Calculated properties

HSEsol run on tetragonal B₂MnW₂ in P4/mbm (remark: not the ground state) finished: density of states within about 0.4 eV of the Fermi energy = 0.236 states/eV per atom, spin polarization near EF = 17.24 %, maximum spin magnetic moment on a single atom = 3.189 μ_B
r2SCAN+SOC run on hexagonal AsC₂Hf₄Sb in P6̄m2, Nb_Hf (site 1 of 2), 1 in every 16 substituted finished: density of states within about 0.4 eV of the Fermi energy = 0.402 states/eV per atom